{"compound": "otherwise H-terminated Si(001)-(2×1)", "system": "reaction Si3H8(g) → SiH(SiH3)2* + H* (dissociative adsorption) at the two atoms of one dimer (bare Si and bare Si), A = 2.36 nm² per surface cell", "method": "HSE06-D3(BJ)//r2SCAN+rVV10", "remark": "r2SCAN+rVV10 missed its lab check on barriers", "activation barrier (from the adsorbed state) [eV]": 0.31, "transition-state energy (relative to the separated reactants) [eV]": -0.58, "reverse barrier [eV]": 2.33, "overall barrier (largest rise from any state to a later one) [eV]": 0.31}